First-principles data

At the LDA+SOC level, TiSnS₂Se₂ (P3̄m1, trigonal) (at 6 GPa) shows a D(E) averaged from about 0.2 eV below to about 0.2 eV above EF of 0.201 states/eV per atom.